First-principles data

crystal, case, method, result
CaPb2O2Cl2, two-dimensional (2D) nanosheet, HSEsol, calculated maximum gap around the Fermi energy 4.107 eV; calculated occupied-unoccupied gap 4.107 eV
ilmenite-type zinc metastannate, "(0001) surface, 14.0 Å thick", PBEsol, electron affinity χ 5.13 eV